| Compound | Symmetry | Case | Method | Result |
|---|---|---|---|---|
| Hf$_2$Ti$_2$Al$_3$ | Cmmm | neutral Al-on-Ti antisite defect, 28-site supercell | HSE12s | DOS near E$_F$ (about ±0.4 eV) 0.459 states/eV per atom |
| RbSr$_2$TaO$_5$(100) surface | Immm | 8.0 Å thick film | optB86b-vdW | VBM depth below vacuum 3.73 eV |